How well do first-principles methods describe Zn(CN)2 (P-43m)?

Density: calculated: r2SCAN meta-GGA 1.91 g/cm³; HSE06 hybrid DFT 1.87 g/cm³; r2SCANh 1.91 g/cm³ | measured: 1.852 g/cm³ (C3, cubic)